{"formula": "Cu2ZnIn2S5", "sg": "#20", "xc": "r2SCAN+rVV10", "magnetic moment [μB/atom]": 0.00}
{"formula": "Sr3MnTi2O9", "sg": "#164", "xc": "r2SCAN", "magnetic moment [μB/atom]": 0.00}
{"formula": "Sr4Ni", "sg": "#63", "xc": "r2SCAN+rVV10", "magnetic moment [μB/atom]": 0.00}
{"formula": "Ti3Al5", "sg": "P4/mmm", "xc": "r2SCAN", "remark": "the magnetic order is undecided", "magnetic moment [μB/atom]": 0.00}
{"formula": "LaSbOSe2", "sg": "P21/m", "xc": "optB86b-vdW", "magnetic moment [μB/atom]": 0.00}
{"formula": "Cu8InSn3S12", "sg": "#1", "xc": "B3LYP", "magnetic moment [μB/atom]": 0.00}
{"formula": "V3Si2O8", "sg": "#14", "xc": "HSE06", "magnetic moment [μB/atom]": 0.00}
{"formula": "Ba3NF3", "sg": "#11", "xc": "r2SCAN", "magnetic moment [μB/atom]": 0.00}